We ran GGA-PBEsol on Dy3Li3Si2Ge (space group P-62m, no. 189) and found that its density ρ is 5.983 g/cm3, its mean nearest-neighbour distance is 2.777 Å, its a is 6.940 Å, its cell length c is 4.239 Å and its average Li-site bond length (12 nearest neighbors) is 3.008 Å. We ran HSE on hawleyite (cadmium sulfide) (+3% [110] uniaxial strain) and found that its density ρ is 4.670 g/cm3, its mean nearest-neighbour distance is 2.551 Å, its shortest bond length from S to its first coordination sphere is 2.551 Å, its largest S–ligand distance in the first coordination shell is 2.562 Å and its ⟨ε⊥⟩ is -1.078 %. In experiments on unstrained CdS (cubic, F-43m), the density is 4.82 g/cm³. We ran HSE on CaMg2As2O8 (space group R-3, no. 148) and found that its density ρ is 3.982 g/cm3, its mean nearest-neighbour distance is 1.833 Å, its a is 4.975 Å, its cell length c is 21.39 Å and its average Ca-site bond length (12 nearest neighbors) is 2.874 Å. When Fe6PtNi (space group Fm-3m) (+1.5% biaxial strain in the (110) plane) is calculated with GGA-PBEsol, the density ρ is 10.32 g/cm3, the mean nearest-neighbour distance is 2.536 Å, the shortest bond length from Ni to its first coordination sphere is 2.536 Å, the largest Ni–ligand distance in the first coordination shell is 2.598 Å and the strain along the (110) plane normal is -2.860 %. We ran GGA-PBEsol on Ba2Cu2Cd2Te5 (space group P1, no. 1) and found that its density ρ is 6.299 g/cm3 and its mean nearest-neighbour distance is 2.800 Å. When Sc2CuGeO5 (space group P3m1, no. 156) is calculated with r²SCAN+rVV10, the density ρ is 4.762 g/cm3, the mean nearest-neighbour distance is 2.101 Å, the a is 3.207 Å, the cell length c is 11.98 Å and the average Cu-site bond length (6 nearest neighbors) is 2.208 Å. When In3Al2N2Sb3 (space group R3m, no. 160) is calculated with r²SCAN, the density ρ is 5.407 g/cm3, the mean nearest-neighbour distance is 2.355 Å, the a is 4.078 Å, the cell length c is 50.66 Å and the average Sb-site bond length (4 nearest neighbors) is 2.668 Å. We ran r²SCAN on Ni5In2Bi (space group I4/mmm, no. 139) and found that its density ρ is 10.40 g/cm3, its mean nearest-neighbour distance is 2.672 Å, its a is 6.344 Å, its cell length c is 5.806 Å and its average Bi-site bond length (14 nearest neighbors) is 2.848 Å. When Nd2NiO4 (space group I4/mmm, no. 139) is calculated with GGA-PBEsol, the density ρ is 7.865 g/cm3, the mean nearest-neighbour distance is 2.123 Å, the a is 3.826 Å, the cell length c is 11.86 Å and the average Ni-site bond length (4 nearest neighbors) is 1.913 Å. Measurements on Nd2NiO4 (I4/mmm) find a = 3.81, c = 12.31 Å (K2MgF4 type). We ran r²SCAN+rVV10 on ZnGeSe (space group P3m1, no. 156) and found that its density ρ is 6.215 g/cm3, its mean nearest-neighbour distance is 2.648 Å, its a is 3.694 Å, its cell length c is 4.904 Å and its average Zn-site bond length (6 nearest neighbors) is 2.657 Å. When AlRu2MoN4 (space group P3m1, no. 156) is calculated with r²SCAN, the density ρ is 7.633 g/cm3, the mean nearest-neighbour distance is 1.992 Å, the a is 2.955 Å, the cell length c is 10.96 Å and the average Al-site bond length (6 nearest neighbors) is 2.139 Å. When LaZnAl2Ga (space group I4mm, no. 107) is calculated with r²SCAN, the density ρ is 5.473 g/cm3, the mean nearest-neighbour distance is 2.665 Å, the a is 4.280 Å, the cell length c is 10.87 Å and the average Ga-site bond length (5 nearest neighbors) is 2.605 Å. When BaCaMg4As4 (space group Cmme, no. 67) is calculated with HSE, the density ρ is 3.895 g/cm3, the mean nearest-neighbour distance is 2.790 Å, the a is 6.018 Å, the lattice parameter b is 13.53 Å, the cell length c is 12.03 Å and the average As-site bond length (4 nearest neighbors) is 2.661 Å. We ran r²SCAN+rVV10 on Ga3N2P (space group R32) and found that its density ρ is 3.833 g/cm3, its mean nearest-neighbour distance is 1.915 Å, its a is 5.577 Å, its cell length c is 25.87 Å and its average P-site bond length (3 nearest neighbors) is 2.273 Å. When Cs2KYBr6 (space group Fm-3m, no. 225) ((001) biaxial strain, ε = +2.4%) is calculated with HSE, the density ρ is 3.335 g/cm3, the mean nearest-neighbour distance is 3.112 Å, the shortest bond length from K to its first coordination sphere is 3.126 Å, the largest K–ligand distance in the first coordination shell is 3.269 Å and the strain along the (001) plane normal is -0.625 %. When ScCuAlSn (space group Pmmm, no. 47) is calculated with r²SCAN, the density ρ is 5.940 g/cm3, the mean nearest-neighbour distance is 2.915 Å, the a is 4.104 Å, the lattice parameter b is 4.140 Å, the cell length c is 4.183 Å and the average Cu-site bond length (12 nearest neighbors) is 2.929 Å. When Ag2AuIn4 (space group C2/m, no. 12) is calculated with GGA-PBEsol, the density ρ is 9.213 g/cm3, the mean nearest-neighbour distance is 2.786 Å, the a is 8.059 Å, the lattice parameter b is 4.063 Å, the cell length c is 9.917 Å and the conventional unit-cell parameter β is 104.5 degrees. When AlB5N5Sb (space group P-6m2) is calculated with r²SCAN+rVV10, the density ρ is 2.734 g/cm3, the mean nearest-neighbour distance is 1.800 Å, the a is 3.117 Å, the cell length c is 19.69 Å and the average Sb-site bond length (3 nearest neighbors) is 1.800 Å. We ran GGA-PBEsol on hexagonal triuranium octoxide (Amm2 symmetry before relaxation) and found that its density ρ is 8.566 g/cm3, its mean nearest-neighbour distance is 2.105 Å, its a is 6.760 Å, its cell length c is 4.124 Å and its shortest distance between uranium and a neighbouring atom is 2.063 Å. In the lab, U3O8 (orthorhombic, Amm2) shows a density of 8.3 g/cm³ (293 K). When LiTePSe (space group R3m, no. 160) is calculated with r²SCAN, the density ρ is 3.816 g/cm3, the mean nearest-neighbour distance is 2.498 Å, the a is 4.450 Å, the cell length c is 18.61 Å and the average Li-site bond length (4 nearest neighbors) is 2.652 Å. When FePdAl2 (space group P4/mmm, no. 123) is calculated with GGA-PBEsol, the density ρ is 7.106 g/cm3, the mean nearest-neighbour distance is 2.500 Å, the a is 2.931 Å, the cell length c is 5.880 Å and the average Pd-site bond length (14 nearest neighbors) is 2.762 Å. When Mg4HgS5 (space group R-3m, no. 166) is calculated with r²SCAN, the density ρ is 4.151 g/cm3, the mean nearest-neighbour distance is 2.621 Å, the a is 3.723 Å, the cell length c is 45.80 Å and the average Mg-site bond length (6 nearest neighbors) is 2.611 Å. We ran GGA-PBEsol on Fe3Ni2 (space group I4/mmm, no. 139) and found that its density ρ is 8.676 g/cm3, its mean nearest-neighbour distance is 2.400 Å, its a is 2.846 Å, its cell length c is 13.47 Å and its average Ni-site bond length (8 nearest neighbors) is 2.418 Å. We ran GGA-PBEsol on Np2Pt2Tl (space group P4/mbm, no. 127) (remark: not the ground state) and found that its density ρ is 16.47 g/cm3, its mean nearest-neighbour distance is 2.871 Å, its a is 7.758 Å, its cell length c is 3.580 Å and its average Tl-site bond length (4 nearest neighbors) is 3.042 Å. When HfZrMo6N8 (space group Fmmm, no. 69) is calculated with r²SCAN, the density ρ is 9.283 g/cm3, the mean nearest-neighbour distance is 2.124 Å, the a is 6.568 Å, the lattice parameter b is 8.733 Å, the cell length c is 11.94 Å and the average Mo-site bond length (6 nearest neighbors) is 2.212 Å. When NbTa2VC3 (space group R3m, no. 160) is calculated with r²SCAN, the density ρ is 10.91 g/cm3, the mean nearest-neighbour distance is 2.155 Å, the a is 3.092 Å, the cell length c is 29.90 Å and the average Nb-site bond length (3 nearest neighbors) is 2.145 Å. We ran GGA-PBEsol on PbTiAs2O8 (space group P-3, no. 147) and found that its density ρ is 5.471 g/cm3, its mean nearest-neighbour distance is 1.820 Å, its a is 5.099 Å, its cell length c is 7.183 Å and its average Pb-site bond length (12 nearest neighbors) is 2.899 Å. We ran r²SCAN+rVV10 on Zr3CrSe8 (space group P-3m1, no. 164) and found that its density ρ is 5.452 g/cm3, its mean nearest-neighbour distance is 2.616 Å, its a is 7.444 Å, its cell length c is 6.077 Å and its average Zr-site bond length (6 nearest neighbors) is 2.680 Å. When Cd2MgSSe2 (space group P-3m1, no. 164) is calculated with r²SCAN, the density ρ is 5.709 g/cm3, the mean nearest-neighbour distance is 2.745 Å, the a is 3.921 Å, the cell length c is 9.596 Å and the average Mg-site bond length (6 nearest neighbors) is 2.742 Å. We ran HSE on Rb2SeCl4Br2 (space group I4/mmm, no. 139) and found that its density ρ is 3.245 g/cm3, its mean nearest-neighbour distance is 2.719 Å, its a is 7.386 Å, its cell length c is 10.35 Å and its average Se-site bond length (6 nearest neighbors) is 2.452 Å. We ran rev-vdW-DF2 on AlSbSe4 (space group P2/m) and found that its density ρ is 5.333 g/cm3, its mean nearest-neighbour distance is 2.608 Å, its a is 6.345 Å, its lattice parameter b is 3.750 Å, its cell length c is 6.517 Å and its conventional unit-cell parameter β is 111.1 degrees. When Hg4SnS3Te2 (space group R3m, no. 160) is calculated with r²SCAN+rVV10, the density ρ is 8.752 g/cm3, the mean nearest-neighbour distance is 2.821 Å, the a is 4.091 Å, the cell length c is 49.96 Å and the average Hg-site bond length (6 nearest neighbors) is 2.894 Å.